Computed values

Task: estimate the HSE06 on r2SCAN geometries result for a Ga atom (neighbours O at 1.86, 1.90, 1.92, 1.97 and 2.19 Å; nearest metal Ga at 2.75 Å; 4.51 Å from the defect) at an O vacancy holding one H (charge 0; as H on metal; the missing O was bonded to 2 Ga and 1 Zn; nearest metals Ga at 1.7 Å, Ga at 1.8 Å, Zn at 2.0 Å, Zn at 3.8 Å and In at 3.8 Å) in non-crystalline InGaZnO$_4$ (remark: a learned potential made the glass; it may ionize in a larger cell; this form is never the stable one in HSE06).
Answer: N$_s$↑ − N$_s$↓ in the atom's PAW sphere 0.002 electrons, spin-up minus spin-down p occupancy of the atom's PAW sphere 0.001 electrons and d-orbital spin population in the atom's PAW sphere 0.001 electrons

Task: estimate the HSE06 ΔSCF on r2SCAN geometries result for In on Zn's site next to Li on Zn's site in wurtzite ZnO (space group P63mc) (charge 0, atom: O with 2 Zn at 1.96 Å, 1 Li at 2.00 Å and 1 In at 2.02 Å, 2.0 Å from the defect) (remark: such values missed their lab check).
Answer: O 1s core-level binding energy shift from the defect-free crystal -0.05 eV

Q: What does BEEF-vdW on rev-vdW-DF2 geometries give for an ordered monolayer of the thiol C18H38S (R-SH → RS* + ½ H2, R = octadecyl) on bare (0001)-oriented cobalt surface (3.81 molecules/nm², 1 per cell) (remark: not checked against measurements; uncertain by about 0.2 μB)?
A: The FM slab spin moment difference, coated minus uncoated is -0.4 μB per molecule.

Task: estimate the r2SCAN on HSE06 geometries result for a Pd-on-Zr substitution (PdZr) in monoclinic zirconia (charge -3, spin 1/2, about C1 symmetry, nucleus: O with 3 Zr at 2.06 to 2.20 Å and 1 Pd at 2.12 Å, 2.12 Å from the atom with the most spin) (remark: in a test radical the isotropic part was over 25% off the all-electron value).
Answer: isotropic ¹⁷O hyperfine constant A$_{iso}$ -36.2 MHz and anisotropic ¹⁷O hyperfine coupling constant b (A∥ = a + 2b) -6.38 MHz

Q: What does r2SCAN meta-GGA give for an In atom (bonded to 6 O; to 5 O without the defect; 2.62 Å from the defect) at an O vacancy holding two H (charge 0; as two H on metals; the missing O was bonded to 2 In and 2 Ga; nearest metals In at 1.9 Å, Ga at 2.1 Å, In at 2.1 Å, Ga at 2.9 Å and Ga at 3.4 Å) in amorphous indium gallium oxide with an atomic In:Ga ratio of 2:1 (remark: not checked against measurements; a learned potential made the glass; includes a lasting rearrangement of the glass; with the core hole its sign may differ)?
A: The initial-state indium 1s core-electron binding energy minus its mean value in the film without defects is -0.36 eV and the In 1s binding energy shift in the initial-state approximation, relative to the same atom without the defect is -0.19 eV.

Task: estimate the HSE06 hybrid DFT result for a Ca–vacancy defect pair (CaHf–VO) in monoclinic hafnium oxide (space group P2$_1$/c) (global-minimum configuration found for each charge state) (remark: the supercell may bias an open shell's anisotropy; not checked against measurements).
Answer: hydrostatic strain-induced shift in formation energy for charge state q = -1 at ΔV/V = -1.5%, with E$_F$ at the valence band maximum 115 meV, hydrostatic strain-induced shift in formation energy for charge state q = -1 at ΔV/V = +1.5%, with E$_F$ at the valence band maximum -101 meV, formation enthalpy change of the defect in charge state -1 with -2% equibiaxial strain in the (001) plane, Fermi energy at the valence-band edge 196 meV, formation enthalpy change of the defect in charge state -1 with +2% equibiaxial strain in the (001) plane, Fermi energy at the valence-band edge -212 meV, formation energy change ΔE$_{form}$ at the VBM for defect charge -1 (uniaxial stress ∥ [100], -1% strain) 75 meV and formation energy change ΔE$_{form}$ at the VBM for defect charge -1 (uniaxial stress ∥ [100], +1% strain) -78 meV

Q: What does r2SCAN on r2SCAN+rVV10 geometries give for intact adsorbed C2H2 on bare (111)-oriented copper surface (surface concentration Γ = 1.14 nm⁻²)?
A: The surface work function in the presence of the adsorbate is 4.39 eV.

Q: What does ωB97M-V/C-PCM//B3LYP-D4 with no outer waters give for the solution equilibrium [Bi(H$_2$O)$_8$]^3+ + C$_{10}$H$_{12}$N$_2$O$_8$^4- <=> [Bi(C$_{10}$H$_{12}$N$_2$O$_8$)(H$_2$O)$_2$]^- + 6 H$_2$O (water as solvent) (ligand, in any protonation state: ethylenediaminetetraacetate) (remark: the same calculation in ωB97M-V/SMD missed its lab check)?
A: The log10 of the association constant at 25 °C is 80.1.